Calculations on TiPt$_3$SiGe [P$\bar{6}$m2] with DFT-r2SCAN yield a density of 13.50 g/cm³, a mean distance to the nearest neighbour of 2.576 Å, a lattice constant a of 4.341 Å, a lattice constant c of 5.533 Å and a mean distance from the Pt site to its first shell of neighbours of 2.822 Å.